DFT results

r2SCAN meta-GGA predicts that an O atom (bonded to 1 In, 2 Ga and 1 Zn; 3.88 Å from the defect) at interstitial H (charge -1; as a hydroxyl; nearest metals Zn at 2.4 Å, Ga at 2.4 Å, Ga at 2.8 Å, Ga at 3.4 Å and Ga at 3.6 Å) in a-InGaZnO<sub>4</sub> obtained at a quenching rate of 270 K ps⁻¹ (remark: such values missed their lab check; a learned potential made the glass; metals trap two of the electrons, and in HSE06 such forms are almost never as stable as charge +1; includes a lasting rearrangement of the glass) has an electric quadrupole coupling constant C_Q of the O-17 nucleus of -2.82 MHz and a η (EFG) of 0.32.